First-principles data

r²SCAN gives Ag2Rh3Zn (P4/mmm, No. 123) (in the Ag2Cu3Zn lattice) (remark: without LO-TO splitting) a top zone-centre optical mode of 278 cm^-1.
PET-MAD-S 1.6 (machine-learned potential) gives AsIn5P3Sb (Cm, No. 8) (biaxial ε∥ = +1.5%, (001) plane) (remark: without LO-TO splitting) a top zone-centre optical mode of 315 cm^-1.
LDA gives Ca2F2Se (I4/mmm, No. 139) (remark: without LO-TO splitting) a top zone-centre optical mode of 380 cm^-1.
PBEsol gives As2Ga2In3Sb3 (R3m, No. 160) (remark: without LO-TO splitting) a top zone-centre optical mode of 240 cm^-1.